Simulation summary

[Slack's formula on r2SCAN's elastic constants] ScBiCa2O6 [P21/c]: lattice thermal conductivity at 300 K from the Slack model = 8.9 W m⁻¹ K⁻¹